First-principles data

The (11-20) surface of delafossite CuInO2 (R-3m, no. 166) (8.3 Å film) was studied in PET-MAD-S 1.6 (machine-learned potential), where its specific surface energy equals 1.1 J/m^2.
Within PET-OMAD-S (machine-learned potential), the (110) surface of AgBa2Sb (Fm-3m, no. 225) (5.8 Å film) is found to have a specific surface energy of 0.4 J/m^2.